Simulation summary

Crystal  Space group  Functional  Result
monoclinic LaSe2F  Cm, monoclinic  r²SCAN  mean Bader basin volume (La) 20.2 Å³; mean Bader basin volume (Se) 29.7 Å³; mean Bader basin volume (F) 12.3 Å³
monoclinic Mg2Ga5  C2/m, monoclinic  r²SCAN  bulk modulus 57 GPa
rhombohedral lutetium iodide  R-3, rhombohedral  r2SCAN shifted to the HSE06 gap+SOC  onset of direct absorption at 1 per μm 3.96 eV; calculated onset above band gap 0.41 eV; onset of direct absorption at 10 per μm 4.12 eV; direct absorption at 589 nm 0.00 per μm; efficiency of an ideal solar cell 0.5 μm thick by direct absorption 0.0 %
tetragonal Ir2ZnGa2  P4/mbm, tetragonal  r²SCAN  electrons per atom (filled shells, Ga 4p) 2.3; band centre from the Fermi level (filled shells, Ga 4p) -4.53 eV
tetragonal NiZnGe  I4/mmm, tetragonal  r²SCAN  shear modulus 47.1 GPa; Young's modulus 125 GPa; Poisson ratio 0.33; density 7.43 g/cm³; hydrostatic bulk modulus 120 GPa; universal anisotropy index 0.43
cubic HfMnRu2  Fm-3m, cubic  r²SCAN  electrons per atom (filled shells, Hf 5d) 2.9; band centre from the Fermi level (filled shells, Hf 5d) -2.86 eV; electrons per atom (filled shells, Mn 3d) 5.5; band centre from the Fermi level (filled shells, Mn 3d) -2.81 eV; electrons per atom (filled shells, Ru 4d) 7.5; band centre from the Fermi level (filled shells, Ru 4d) -2.34 eV
trigonal TlRhIO6  P312, trigonal  r²SCAN  nearest neighbours (I–O) 1.93 Å; nearest neighbours (Rh–O) 2.01 Å; nearest neighbours (Tl–O) 2.50 Å
K4Mg2SnGe  Amm2  r²SCAN  field gradient Vzz (Mg) -4.21 ×10²¹ V/m²; field gradient's asymmetry (Mg) 0.07; quadrupole coupling size (Mg) 20.3 MHz; highest NQR line (Mg) 6.07 MHz; field gradient Vzz (Sn) 3.44 ×10²¹ V/m²; field gradient's asymmetry (Sn) 0.24
monoclinic RbCdNpTe3  P2_1/m, monoclinic  r2SCAN+rVV10  sizes of spin moments (with spin-orbit coupling, Np) 3.69 μB; net spin moment (with spin-orbit coupling) 3.88 μB per formula unit
orthorhombic NaSc2F7  Cmmm, orthorhombic  r²SCAN  distance to the next valence band 0.02 eV
trigonal Sc4CBi2N  P-3m1, trigonal  r²SCAN  permittivity at 633 nm (ε1) 0.17; permittivity at 633 nm (ε2) 12
tetragonal Ba2Au5Ga2  P4/mmm, tetragonal  r²SCAN  electrons per atom (filled shells, Ba 5p) 6.0; band centre from the Fermi level (filled shells, Ba 5p) -13.90 eV; electrons per atom (filled shells, Au 5d) 9.7; band centre from the Fermi level (filled shells, Au 5d) -4.58 eV; electrons per atom (filled shells, Ga 4s) 1.4; band centre from the Fermi level (filled shells, Ga 4s) -6.56 eV
rhombohedral Ba2SrBiO6  R-3, rhombohedral  r²SCAN  states at Fermi level with spin-orbit coupling 0.58 per eV per atom
V6WSi  Pm-3  r²SCAN  energy of formation -0.2 eV/atom
tetragonal ScMn2Sn2  I4/mmm, tetragonal  r²SCAN  absorption of a small sphere in water (400 to 700 nm) 17 μm²/μm³; absorption of a small sphere in water (700 to 1350 nm) 6.0 μm²/μm³
monoclinic RbMgMnCl5  C2/c, monoclinic  r2SCAN+U+rVV10  electron mass (along c) 1.9 m_e; electron mass (along b) 3.4 m_e; electron mass (normal to the bc plane) 4.4 m_e